Simulation summary

## Al5N2As3 (space group Imm2, No. 44)
MACE-MPA-0 (machine-learned potential) results
remark: doubtful: it relaxed to a cell whose proportions differ from the given one's by over 8%
formation enthalpy: -0.66 eV per atom

## ordered WS1.5Te0.5 (space group Pm, No. 6)
optB88-vdW results
remark: doubtful: it includes the strain energy of another functional's geometry
formation enthalpy: -0.71 eV per atom

## MoW3S12 (space group P4)
rVV10 results
formation enthalpy: -0.45 eV per atom

## W2GeSi3 (space group Amm2)
PET-MAD-S 1.6 (machine-learned potential) results
formation enthalpy: -0.18 eV per atom

## diarsenic triselenide (space group Pnma, No. 62)
SCAN results
remark: doubtful: it includes the strain energy of another functional's geometry
formation enthalpy: -0.11 eV per atom
lab value: As2Se3 (phase not stated): formation enthalpy -0.2127 eV/atom

## LuPt2Si2 (space group I4/mmm, No. 139)
BLYP results
remark: doubtful: it includes the strain energy of another functional's geometry
formation enthalpy: -0.75 eV per atom

## Rb2Li2SiO4 (space group C2/m, No. 12)
r2SCAN meta-GGA results
formation enthalpy: -1.98 eV per atom

## antimonic sulfide (space group Fdd2, No. 43)
GGA-PBEsol results
formation enthalpy: -0.09 eV per atom

## SrCa2As2 (space group P-3m1, No. 164)
optB88-vdW results
formation enthalpy: -1.26 eV per atom

## LaIr2Zn2B (space group P4/mmm, No. 123)
r2SCAN meta-GGA results
formation enthalpy: -0.62 eV per atom

## Cr7Ge (space group Pm-3, No. 200)
GGA-PBEsol results
formation enthalpy: -0.01 eV per atom

## Sc2ZrMg (space group Pmm2)
OFR2 results
formation enthalpy: 0.05 eV per atom